First-principles data

At the r²SCAN level, Pt3AgB (space group P-6m2) shows a colour parameter L* of 81, an a* of 0.00, a CIELAB b* (+ yellow, − blue) of 10 and a chroma C* of 10.
At the r²SCAN level, Ta6Ru5Pd (space group Immm) shows a colour parameter L* of 79, an a* of 1, a CIELAB b* (+ yellow, − blue) of -2 and a chroma C* of 2.
At the r²SCAN level, Zr6SbN (space group R-3) shows a colour parameter L* of 77, an a* of -1, a CIELAB b* (+ yellow, − blue) of -1 and a chroma C* of 1.
At the r²SCAN level, Y2NiPt (space group Pmn21) shows a colour parameter L* of 80, an a* of -1, a CIELAB b* (+ yellow, − blue) of 2 and a chroma C* of 2.
At the r2SCAN+rVV10 level, Ba5Au2N2 (space group C2/m) shows a colour parameter L* of 63, an a* of 3, a CIELAB b* (+ yellow, − blue) of 4 and a chroma C* of 5.
At the r²SCAN level, AgZn8 (space group C2/m) shows a colour parameter L* of 89, an a* of 1, a CIELAB b* (+ yellow, − blue) of -4 and a chroma C* of 4.
At the r²SCAN level, CaIrGe (space group Pnma) shows a colour parameter L* of 73, an a* of 0.00, a CIELAB b* (+ yellow, − blue) of 8 and a chroma C* of 8.
According to r²SCAN, CaYRhGe2 (space group C2/m) has a colour parameter L* of 74, an a* of 0.00, a CIELAB b* (+ yellow, − blue) of 5 and a chroma C* of 5.
According to r²SCAN, CrCo5P (space group P4/mmm) has a colour parameter L* of 84, an a* of 0.00, a CIELAB b* (+ yellow, − blue) of 1 and a chroma C* of 1.
At the r²SCAN level, Mg8Pt2In (space group C2/m) shows a colour parameter L* of 91, an a* of 0.00, a CIELAB b* (+ yellow, − blue) of 0.00 and a chroma C* of 1.
According to r²SCAN, Ta6MoOs (space group I4/mmm) has a colour parameter L* of 77, an a* of 4, a CIELAB b* (+ yellow, − blue) of 1 and a chroma C* of 4.
According to r²SCAN, ZrPd5Si (space group P4/mmm) has a colour parameter L* of 81, an a* of -2, a CIELAB b* (+ yellow, − blue) of -2 and a chroma C* of 3.
At the r²SCAN level, BaMg4Au2 (space group P42/mnm) shows a colour parameter L* of 88, an a* of -2, a CIELAB b* (+ yellow, − blue) of 2 and a chroma C* of 3.
According to r²SCAN, Heusler Rh2HfAl has a colour parameter L* of 70, an a* of 8, a CIELAB b* (+ yellow, − blue) of 9 and a chroma C* of 12.
According to r²SCAN, La3Sc2S7 (space group C2/m) has a colour parameter L* of 52, an a* of -1, a CIELAB b* (+ yellow, − blue) of -8 and a chroma C* of 8.
According to r²SCAN, HfRu2IrB (space group P4/mmm) has a colour parameter L* of 73, an a* of 2, a CIELAB b* (+ yellow, − blue) of -5 and a chroma C* of 6.